Computed values

- BrN3Sr (P21/m, no. 11): BEEF-vdW (remark: doubtful) hole mass (harmonic mean over directions) 1.314 m_e
- AgAlCCl4O (P-1, no. 2): DFT (LDA) (remark: doubtful) hole mass (harmonic mean over directions) 3.097 m_e